DFT results

At the GGA-PBEsol level, Hf3Mo2C3N2 in I4/mmm shows a lowest ω_opt(Γ) (< 0 if imaginary) of 36.23 cm^-1.
At the BEEF-vdW level, LuMg2SbO6 in R3 shows a lowest ω_opt(Γ) (< 0 if imaginary) of 140.8 cm^-1.
At the MACE-MPA-0+D3(BJ) (machine-learned potential) level, HfSn2S4Se2 in P-3m1 shows a lowest ω_opt(Γ) (< 0 if imaginary) of 18.81 cm^-1.
At the EAM (force field) level, Pt3Co2 in C2/m shows a lowest ω_opt(Γ) (< 0 if imaginary) of 95.89 cm^-1.
According to r²SCAN, Pt2Y2O5 in P42/m has a lowest ω_opt(Γ) (< 0 if imaginary) of 101.4 cm^-1.
At the PET-MAD-S 1.6 (machine-learned potential) level, CuAgCrO4 in I-4 shows a lowest ω_opt(Γ) (< 0 if imaginary) of 65.24 cm^-1.
At the PET-OMat-S (machine-learned potential) level, Zn5Hg2Se2Te5 in R3m shows a lowest ω_opt(Γ) (< 0 if imaginary) of 18.10 cm^-1.
According to HSE, AlCu2Nb in P4/mmm has a lowest ω_opt(Γ) (< 0 if imaginary) of 143.3 cm^-1.
According to PET-OMat-S (machine-learned potential), CuCo3 in P63/mmc has a lowest ω_opt(Γ) (< 0 if imaginary) of 118.7 cm^-1.
According to PET-OMAD-S (machine-learned potential), Al3Ga3InP7 in R3m has a lowest ω_opt(Γ) (< 0 if imaginary) of 39.09 cm^-1.
At the r2SCAN+D3(BJ) level, CB4Cl6O in R3m (at 0.5 GPa) shows a lowest ω_opt(Γ) (< 0 if imaginary) of 36.84 cm^-1.
At the rVV10 level, C8H20AsLiO4 in C2/c (at 9 GPa) shows a lowest ω_opt(Γ) (< 0 if imaginary) of 41.52 cm^-1.
At the PET-OMAD-S (machine-learned potential) level, Mo2W2P5As3 in Cm shows a lowest ω_opt(Γ) (< 0 if imaginary) of 114.8 cm^-1.
According to r²SCAN, Fe2LaC2 in I4/mmm has a lowest ω_opt(Γ) (< 0 if imaginary) of 96.99 cm^-1.
According to SevenNet-l3i5 (machine-learned potential), CdPt6Sc in P4/mmm has a lowest ω_opt(Γ) (< 0 if imaginary) of 69.88 cm^-1.
According to PET-OMAD-S (machine-learned potential), MgSr2S3 in P-3m1 has a lowest ω_opt(Γ) (< 0 if imaginary) of 89.93 cm^-1.
At the SevenNet-0+D3(BJ) (machine-learned potential) level, Nb4Ca2Ba3O15 in P3m1 shows a lowest ω_opt(Γ) (< 0 if imaginary) of -178.7 cm^-1.
According to GGA-PBEsol, ZrSi3O8 in Cmmm has a lowest ω_opt(Γ) (< 0 if imaginary) of -81.11 cm^-1, an ε_∞ (isotropic average) of 4.099 and a directionally averaged long-wavelength refractive index of 2.025.
At the MACE-MPA-0 (machine-learned potential) level, Cu5Rh in P-3m1 shows a lowest ω_opt(Γ) (< 0 if imaginary) of 55.77 cm^-1.
According to HSE, MoW4Nb in C2/m has a lowest ω_opt(Γ) (< 0 if imaginary) of 153.4 cm^-1.
According to PET-OMat-S (machine-learned potential), Fe3ScB2 in P6/mmm has a lowest ω_opt(Γ) (< 0 if imaginary) of 159.9 cm^-1.
At the PET-MAD-S 1.6 (machine-learned potential) level, K2ZrPoO6 in Fm-3m shows a lowest ω_opt(Γ) (< 0 if imaginary) of 95.86 cm^-1.
According to PET-OMat-S (machine-learned potential), CoHf5 in Cmmm has a lowest ω_opt(Γ) (< 0 if imaginary) of -61.19 cm^-1.
According to GGA-PBEsol, Nb2SnCa3O9 in P-3m1 has a lowest ω_opt(Γ) (< 0 if imaginary) of -164.4 cm^-1.